Calculated properties

crystal, space group, case, method, remark, result
intermetallic RhPt5, "P4/mmm, tetragonal", +4.5% isotropic strain within the (001) plane, r2SCAN, doubtful, energy relative to the unstrained cell 38.96 meV/atom
NbVB2, P21/m, P21/m order with 60% unlike pairs, MS-PBEl, -, density of states within about 0.4 eV of the Fermi level 0.292 states/eV per atom
BaCo2Cl6, P-31m, -, PBEsol, -, reflectance at 589 nm 12.23 %; refractive index at 589 nm 2.073; extinction coefficient at 589 nm 0.064; refractive index at 193 nm 2.096; extinction coefficient at 193 nm 0.659
intermetallic Pd3Co2, "Cmmm, orthorhombic", 120-degree spiral spin configuration, HSE06, -, density of states within about 0.4 eV of the Fermi level 0.392 states/eV per atom; largest spin moment on one atom 2.345 μB
gallium aluminum arsenide GaAl5As6, "Pmm2, orthorhombic", "ε_biax = +2.4% in the (001) plane, all other strains zero", GFN1-xTB (tight binding), -, "energy relative to the unstrained cell 10.54 meV/atom; mean in-plane stress, positive in tension 3.015 GPa"
C8H4N2, P21/c, at 1.5 GPa, rVV10, -, hole mass (harmonic mean over directions) 1.411 m_e
YBiC3N6, Cm, -, TASK, doubtful, electron effective mass 0.69 m_e
ScPS4, "P-1, triclinic", -, r2SCAN+D3(BJ), -, calculated band gap 2.03 eV